PBEsol run on (101)-oriented alpha-cristobalite SiO₂ with 4.9 surface NH₂ sites per nm², band of the N-H stretch of weakly hydrogen-bonded NH bonded to two Si (one mode per cell) at the reacting site after the step N-H* + SiMe3(NMe2) → N-SiMe3* + HNMe2, cell covering 1.6 square nanometres (remark: such values missed their lab check in r2SCAN+rVV10; one of several forms of this termination; the product may have lower forms) finished: harmonic wavenumber = 3199 cm-1
DD-PBE0 on HSE06 geometries run on IGZO (space group No. 10), W_{In}-V_{Zn} pair, Ga and Zn ordered in rows, charge +2, spin 1/2, on the In site with 6 O at a mean 2.19 Å, about C1 symmetry, nucleus: Zn with 4 O at 1.97 to 2.00 Å, 2.0 Å from the atom with the most spin (remark: not fully relaxed; the isotropic part lacks core polarization) finished: isotropic ⁶⁷Zn hyperfine coupling a = -15.7 MHz, axial ⁶⁷Zn hyperfine coupling b (A∥ = a + 2b) = -0.95 MHz
r2SCAN+rVV10 run on tetragonal (P42/nmc) HfO2 with Tb on 12.5% of the cation sites and compensating vacancies on 3.12% of the O sites, stress-free, one quasi-random Hf28Tb4O62 cell (remark: the tetragonal cell is distorted, and is tetragonal only on average) finished: mean Bader charge of Tb = 2.22 e, mean Bader charge of Hf = 2.73 e, mean Bader charge of O = -1.38 e
transition-state theory on optB88-vdW//r2SCAN+rVV10 run on hydroxylated monoclinic ZrO2(-111), with 4.5 bridging OH per nm², reaction O-H* + Ru(EtCp)2 → O-Ru(EtCp)* + EtCpH (Ru(EtCp)2 = bis(ethylcyclopentadienyl)ruthenium) at a full inhibitor layer of butylphosphonic acid (bound by BuPO3H2 + OH* → PC4H10O3* + H2O; 4.5 per nm²), less one molecule per cell,, 1.33 nm² cell, gas at 10 Pa (remark: not checked against measurements; from a constrained structure, not a true saddle; the final products' energy is unknown; the reference layer relaxed to a lower form; with estimated vibrations) finished: log10 of the net rate per site in s⁻¹, ignoring competing reactions (150 °C) = -51.4, log10 of the net rate per site in s⁻¹, ignoring competing reactions (250 °C) = -41.7, log10 of the net rate per site in s⁻¹, ignoring competing reactions (350 °C) = -35.3
DD-r2SCAN run on zinc blende Si₀.₅Ge₀.₅ (space group No. 216), Ta_{Si}, alloy with ordered site occupancy, spin-only moment 0 μ_B at charge state +1, 1 μ_B at charge state 0, higher-energy metastable configuration at charge state +1 (remark: such values missed their lab check) finished: relaxation energy (charge +1, from the geometry of charge 0) = 0.03 eV, Huang Rhys factor (charge +1, from the geometry of charge 0) = 1.6, effective phonon energy (charge +1, along the +1/0 configuration coordinate) = 20 meV, relaxation energy (charge 0, from the geometry of charge +1) = 0.03 eV, Huang Rhys factor (charge 0, from the geometry of charge +1) = 1.5, effective phonon energy (charge 0, along the +1/0 configuration coordinate) = 20 meV
r²SCAN run on InP (F-43m) with C on 1.56% of the P sites (3.1×10²⁰ cm⁻³), periodic array of neutral dopants, at the undoped r2SCAN+rVV10 lattice, no spin-orbit coupling (remark: not checked against measurements) finished: dopant scattering potential for holes (rms matrix element times cell volume, between states 0.46 Å⁻¹ apart and 0.16 eV from the band edge) = 22 eV Å³
optB88-vdW//rev-vdW-DF2 run on elementary step Ni(PF₃)₄* → Ni(PF₃)₃* + PF₃* on NiSi(111) with mixed Ni/Si termination (remark: this method puts whole depositions too far uphill) finished: reaction energy (each species adsorbed separately) = -1.05 eV
LAK on r2SCAN geometries run on amorphous In-Ga-Zn oxide (In:Ga:Zn = 10:1:1), O atom (bonded to 3 In and 1 Zn; 2.70 Å from the defect) at interstitial H (charge -1; as a hydroxyl; nearest metals In at 2.6 Å, Zn at 2.6 Å, In at 2.7 Å, In at 2.8 Å and Zn at 2.9 Å) (remark: such values missed their lab check; a learned potential made the glass; it may ionize in a larger cell; metals trap two of the electrons, and in HSE06 such forms are almost never as stable as charge +1) finished: quadrupole coupling C_Q of ¹⁷O = -1.98 MHz
r²SCAN run on fcc Cu(111) / fcc Rh(111) interface, listed from the bottom up, coherent, strained by up to 3.1%, close-packed rows parallel (remark: this method missed its lab check; an idealized interface; it has moments that may be an artifact) finished: work of adhesion (between the lower Cu and the upper Rh) = 3.68 J/m²
r²SCAN run on copper (space group No. 225), vacancy-mediated Na diffusion, substituting for Cu, as a complex with a vacant Cu site (remark: this method missed its lab check on differences between solutes) finished: activation energy of diffusion with equilibrium vacancies = 1.61 eV, activation energy of diffusion at a fixed vacancy concentration = 0.45 eV
r2SCAN+rVV10 run on polar orthorhombic (Pca21) HfO2 with Pb on 9.38% of the cation sites and compensating vacancies on 4.69% of the O sites, stress-free, one quasi-random Hf29Pb3O61 cell (remark: not checked against measurements) finished: mean optical permittivity = 4.91
HSE06 on r2SCAN geometries run on a-GaZnO (Ga:Zn = 1:2), Zn atom (bonded to 4 O; 3.54 Å from the defect) at an O vacancy (charge +2; the missing O was bonded to 2 Ga and 2 Zn; nearest metals Ga at 2.1 Å, Zn at 2.4 Å, Zn at 2.8 Å, Ga at 3.0 Å and Zn at 3.4 Å) (remark: such values missed their lab check; a learned potential made the glass; includes a lasting rearrangement of the glass) finished: quadrupole coupling C_Q of ⁶⁷Zn = 28.6 MHz